Simulation summary

BaIn$_{4}$ intermetallic (I4/mmm), dilute Co solute by DFT (r2SCAN) (remark: it replaces In; with a chemical potential of -0.3 eV for the replaced atom) => heat of solution from its element 0.88 eV